First-principles data

At the r2SCAN ΔSCF on r2SCAN+rVV10 geometries level, a surface Zn atom (bonded to 3 O, and to F of the adsorbate; 1.5 Å below the adsorbate-free surface's top heavy atom) beside intact adsorbed MoF6 on pristine surface of amorphous InGaZnO4 (at a coverage of 0.86/nm²) (remark: its lab check passed, but had no case like this; one small patch, and a learned potential made the glass; partly dissociated, with a bond stretched by over 18%; a bond of the surface opens) shows a Zn 2p3/2 relative binding energy (substrate line set to zero) of 0.43 eV, a Zn 2p3/2 core-level shift excluding final-state screening, relative to the same line of the substrate of 0.04 eV and a final-state contribution to the Zn 2p3/2 core-level shift relative to the substrate peak of 0.39 eV.